DFT results

ωB97X-D3(BJ) gives gaseous GeH3Br⁻ (doublet, anion of: bromogermane) a shortest Ge-H distance (center to ligand) of 1.558 Å, a longest Ge-H distance (center to ligand) of 1.603 Å, a Ge-Br distance of 2.840 Å, a smallest Br-Ge-H angle of 96 degrees, a largest Br-Ge-H angle of 151 degrees and a smallest H-Ge-H angle of 102 degrees.